DFT results

At the HSE06 hybrid DFT level, Be on B's site next to C on N's site in BN (space group F-43m) (charge -1, spin 1/2, about C3v symmetry, nucleus: C with 3 B at 1.55 Å and 1 Be at 1.82 Å, part of the defect and with the most spin) shows a ¹³C hyperfine tensor eigenvalue with the smallest absolute value of -22.7 MHz, a middle principal component of the carbon-13 HFC tensor (ordered by magnitude) of -22.7 MHz, a principal ¹³C hyperfine coupling constant of largest magnitude of 164 MHz and a core-polarization contribution to the ¹³C isotropic hyperfine coupling constant of -69.9 MHz. According to HSE06 hybrid DFT, Ni on C's site in C (space group Fd-3m) (charge 0, spin 1, about C3v symmetry, nucleus: C with 3 C at 1.51 Å and 1 Ni at 1.77 Å, 1.77 Å from the atom with the most spin) has a ¹³C hyperfine tensor eigenvalue with the smallest absolute value of -8.69 MHz, a middle principal component of the carbon-13 HFC tensor (ordered by magnitude) of -8.69 MHz, a principal ¹³C hyperfine coupling constant of largest magnitude of -15.6 MHz and a core-polarization contribution to the ¹³C isotropic hyperfine coupling constant of 3.68 MHz.